First-principles data

With RPBE-D3//r2SCAN+rVV10, we obtain for ZrCl4 on Si(111) terminated by one OH group per surface Si atom (molecularly adsorbed at 0.87 per nm²) (remark: not checked against measurements; an idealized termination; at best metastable, as a reacted form is lower in r2SCAN+rVV10) an electronic adsorption energy ΔE_ads, exothermic negative of -0.66 eV. Calculations on amorphous Al2O3 with 7.2 F per nm², with adsorbed C2H6 (molecularly adsorbed at 0.90 per nm²) with HSE06-D3//r2SCAN+rVV10 (remark: not checked against measurements; one small patch, and a learned potential made the glass; the surface is metastable, as it has a lower form) yield an electronic adsorption energy ΔE_ads, exothermic negative of -0.37 eV. With rev-vdW-DF2, we obtain for Ru(cymene)(chd) adsorbed on Ru(10-15) precovered with 0.6 cymene per nm² (1.69 nm² cell, chd: 1,3-cyclohexadiene, cymene: p-cymene) (remark: this method missed its lab check on clean surfaces; an adsorbate's ring lies on the surface, and has nearly left its metal; it may split as it lands; the search may have missed a lower arrangement of the layer) an adsorbate binding energy (negative = attractive) of -5.15 eV and an adsorption energy difference from the bare surface (positive if weaker) of 0.52 eV. With r2SCAN+rVV10//rev-vdW-DF2, we obtain for CH3CHNCH3 adsorbed on Co/Si-terminated CoSi2(110) (remark: the same calculation in rev-vdW-DF2 missed its lab check) an adsorbate binding energy (negative = attractive) of -1.87 eV and an E_f [CH4(g)/NH3(g)/H2(g) reference] of 2.04 eV. Calculations on adsorbed Ru(acac)3 on RuAl(110) (Al/Ru termination) (acac: acetylacetonate) with r2SCAN+rVV10//rev-vdW-DF2 (remark: the same calculation in rev-vdW-DF2 missed its lab check; the slab's lower magnetic state isn't used) yield an adsorbate binding energy (negative = attractive) of -4.40 eV and a ΔE_f [Ru(s), CH4(g), H2O(g), H2(g) reference] of 14.52 eV. With RPBE//rev-vdW-DF2, we obtain for Ir(acac)3 adsorbed on Ir(211) precovered with 2.2 Si per nm² (1.82 nm² cell, acac: acetylacetonate) (remark: the same calculation in rev-vdW-DF2 missed its lab check on clean surfaces) an adsorbate binding energy (negative = attractive) of 0.32 eV and an adsorption energy difference from the bare surface (positive if weaker) of 0.66 eV. With RPBE//rev-vdW-DF2, we obtain for SiH4 adsorbed on a PtSi(011) slab (axes b < a < c), Si-terminated and precovered with 5.1 F per nm² (periodic surface cell of 1.58 square nanometres) (remark: the same calculation in rev-vdW-DF2 missed its lab check on clean surfaces; it may split as it lands) an adsorbate binding energy (negative = attractive) of 0.29 eV and an adsorption energy difference from the bare surface (positive if weaker) of 0.17 eV. Calculations on Si2Cl6* on Si-terminated TaSi2(10-12) precovered with 11.8 Si*/nm² (periodic surface cell of 1.53 square nanometres) with RPBE//rev-vdW-DF2 (remark: the same calculation in rev-vdW-DF2 missed its lab check on clean surfaces) yield an adsorbate binding energy (negative = attractive) of 0.51 eV and an adsorption energy difference from the bare surface (positive if weaker) of 0.09 eV. Calculations on AlI3 on Al-terminated Al3Ti(110) with 10.0 Cl atoms per nm² preadsorbed (periodic surface cell of 1.4 square nanometres) with rev-vdW-DF2 (remark: this method missed its lab check on clean surfaces; the surface itself rearranges; the layer has a lower arrangement that the search missed; may include a further rebuilding of the surface) yield an adsorbate binding energy (negative = attractive) of -0.89 eV. Calculations on EtOH adsorbed on bare NiO(100) (coverage 0.73 per nm², intact) with HSE06-D3//r2SCAN+rVV10 (remark: not checked against measurements; no Hubbard U) yield an electronic adsorption energy ΔE_ads, exothermic negative of -0.83 eV. Calculations on atomic nitrogen adsorbate on unpassivated ZrN(100) (0.73 adsorbates per nm²) with r2SCAN+rVV10 (remark: this method missed its lab check) yield an electronic adsorption energy ΔE_ads, exothermic negative of -4.54 eV and an adsorption energy relative to ½ N2 of 0.25 eV. Calculations on CF4 adsorbed on a bare In0.5Ga0.5As(110) slab (molecularly adsorbed at 0.69 per nm²) with ωB97M-V//r2SCAN+rVV10 (remark: the same calculation in r2SCAN+rVV10 missed its lab check; the alloy is an ordered stand-in) yield an electronic adsorption energy ΔE_ads, exothermic negative of -0.25 eV. Calculations on ZrCl4 adsorbed on a clean 4H-SiC (11-20) slab (molecularly adsorbed at 0.93 per nm²) with RPBE-D3//r2SCAN+rVV10 (remark: the same calculation in r2SCAN+rVV10 missed its lab check) yield an electronic adsorption energy ΔE_ads, exothermic negative of -2.75 eV. With rev-vdW-DF2, we obtain for the cyclic fragment cyclo[CH2CH2CH2CH2CH2CH2CHCH] adsorbed at the Al/Cu-terminated (001) facet of η2-CuAl, with b < c < a (remark: this method missed its lab check) an adsorbate binding energy (negative = attractive) of -1.38 eV and a formation energy relative to CH4(g) and H2(g) of 5.48 eV. With r2SCAN+rVV10, we obtain for hexafluorobutadiene adsorbed on GaN(0001), with NH2 on three in four of the top Ga atoms and NH3 on the rest (coverage 0.95 per nm², intact) (remark: not checked against measurements; the slab has an unscreened polarization field; at best metastable, as a reacted form is lower in r2SCAN+rVV10) an electronic adsorption energy ΔE_ads, exothermic negative of -0.52 eV. With RPBE-D3//r2SCAN+rVV10, we obtain for ClF3/Ge(100)-(2×1) with OH and H on opposite ends of each dimer and every OH on the same side of the row (molecularly adsorbed at 0.78 per nm²) (remark: not checked against measurements; at best metastable, as a reacted form is lower in r2SCAN+rVV10) an electronic adsorption energy ΔE_ads, exothermic negative of -0.79 eV. With optB88-vdW//rev-vdW-DF2, we obtain for WF6 adsorbed on Si-terminated tetragonal WSi2(112) precovered with 4.8 CH3 per nm² (1.24 nm² cell) (remark: the same calculation in rev-vdW-DF2 missed its lab check on clean surfaces) an adsorbate binding energy (negative = attractive) of -0.65 eV. Calculations on Al(C2H5)3 adsorbed on Al/Ir-terminated IrAl(110) precovered with 6.8 Cl per nm² (1.02 nm² cell) with r2SCAN+rVV10//rev-vdW-DF2 (remark: the same calculation in rev-vdW-DF2 missed its lab check on clean surfaces; an adsorbed state may be short-lived; it may split as it lands) yield an adsorbate binding energy (negative = attractive) of -1.43 eV. With optB88-vdW//rev-vdW-DF2, we obtain for NH-precovered Mo(110) (10.7 NH per nm²) with adsorbed (CH3)2NNH2 (periodic surface cell of 1.12 square nanometres) (remark: the same calculation in rev-vdW-DF2 missed its lab check on clean surfaces) an adsorbate binding energy (negative = attractive) of -0.73 eV. Calculations on SiH2(NEt2)2 adsorbed on chlorinated rutile TiO2(110), with 2.6 terminal Cl and 2.6 bridging Cl per nm² (molecularly adsorbed at 0.44 per nm²) with HSE06-D3//r2SCAN+rVV10 (remark: not checked against measurements; the gap nearly closes, so it's sensitive to the cell and method; depends on the slab's thickness; at best metastable, as a reacted form is lower in r2SCAN+rVV10) yield an electronic adsorption energy ΔE_ads, exothermic negative of -1.40 eV. With HSE06-D3//r2SCAN+rVV10, we obtain for NH2 adsorbed on OH/H2O-terminated AlN(0001), 3 OH and 1 H2O per 4 top Al atoms (molecularly adsorbed at 1.00 per nm²) (remark: not checked against measurements; the slab has an unscreened polarization field; the surface is metastable, as it has a lower form) an electronic adsorption energy ΔE_ads, exothermic negative of -0.43 eV. Calculations on Co(CO)3(NO)* on Co/Si-terminated CoSi(100) precovered with 12.8 H*/nm² (periodic surface cell of 1.17 square nanometres) with r2SCAN+rVV10//rev-vdW-DF2 (remark: the same calculation in rev-vdW-DF2 missed its lab check on clean surfaces; the layer rearranges into a higher form than its reference, and a lower one may exist; an adsorbed state may be short-lived; it may split as it lands; the slab's lower magnetic state isn't used) yield an adsorbate binding energy (negative = attractive) of -1.11 eV. With r2SCAN+rVV10, we obtain for O2 adsorbed on bare tetragonal SrTiO3(001), SrO-ended (coverage 0.83 per nm², intact) (remark: not checked against measurements; the real surface's reconstruction is left out) an electronic adsorption energy ΔE_ads, exothermic negative of -0.22 eV. Calculations on RuO4 adsorbed on the Ru/Si-terminated (110) facet of RuSi with CsCl-type structure at an Si precoverage of 14.4 per nm² (periodic surface cell of 0.97 square nanometres) with optB88-vdW//rev-vdW-DF2 (remark: the same calculation in rev-vdW-DF2 missed its lab check on clean surfaces; the surface itself rearranges; the layer rearranges into a higher form than its reference, and a lower one may exist; it may split as it lands) yield an adsorbate binding energy (negative = attractive) of -8.21 eV and an adsorption energy difference from the bare surface (positive if weaker) of -2.96 eV. With RPBE-D3//r2SCAN+rVV10, we obtain for SiH(NMe2)3 adsorbed on bare monoclinic HfO2(001) (molecularly adsorbed at 0.95 per nm²) (remark: not checked against measurements; the surface is metastable, as it has a lower form; at best metastable, as a reacted form is lower in r2SCAN+rVV10; a bond of the surface opens) an electronic adsorption energy ΔE_ads, exothermic negative of -1.93 eV. Calculations on chlorotrimethylsilane on the clean Cu(110) surface (molecularly adsorbed at 0.93 per nm²) with r2SCAN+rVV10 (remark: this method missed its lab check) yield an electronic adsorption energy ΔE_ads, exothermic negative of -0.74 eV. With HSE06-D3//r2SCAN+rVV10, we obtain for ZrCl4 adsorbed on GaAs(110) with one OH on each top Ga and one H on each top As (molecularly adsorbed at 0.74 per nm²) (remark: not checked against measurements; the surface is metastable, as it has a lower form; at best metastable, as a reacted form is lower in r2SCAN+rVV10) an electronic adsorption energy ΔE_ads, exothermic negative of -1.84 eV. With ωB97M-V//r2SCAN+rVV10, we obtain for MoO2Cl2 on fluorinated h-La2O3(0001) (15.0 F/nm²) (molecularly adsorbed at 0.83 per nm²) (remark: not checked against measurements; one of several forms of this termination; the surface is metastable, as it has a lower form) an electronic adsorption energy ΔE_ads, exothermic negative of -1.11 eV. Calculations on the cyclic adsorbate cyclo[C(CHCHO)CHCHCHCH] on a Rh(100) slab with RPBE//rev-vdW-DF2 (remark: the same calculation in rev-vdW-DF2 missed its lab check) yield an adsorbate binding energy (negative = attractive) of -2.64 eV and an E_f [H2O(g)/CH4(g)/H2(g) reference] of 8.28 eV. With RPBE-D3//r2SCAN+rVV10, we obtain for EtSH adsorbed on α-quartz SiO2(0001) with 9.7 F per nm² (coverage 0.70 per nm², intact) (remark: not checked against measurements) an electronic adsorption energy ΔE_ads, exothermic negative of -0.25 eV. Calculations on Ru(EtCp)2 adsorbed on bare Si0.5Ge0.5(100), with buckled dimers (p(2×2)) (coverage 0.82 per nm², intact) with r2SCAN+rVV10 (remark: this method missed its lab check; partly dissociated, with a bond stretched by over 18%; one random arrangement of the alloy) yield an electronic adsorption energy ΔE_ads, exothermic negative of -1.79 eV. Calculations on aniline adsorbed on amorphous Si3N4 with 4.3 F and 4.3 NH per nm² (molecularly adsorbed at 0.86 per nm²) with RPBE-D3//r2SCAN+rVV10 (remark: not checked against measurements; one small patch, and a learned potential made the glass; the surface is metastable, as it has a lower form) yield an electronic adsorption energy ΔE_ads, exothermic negative of -0.87 eV.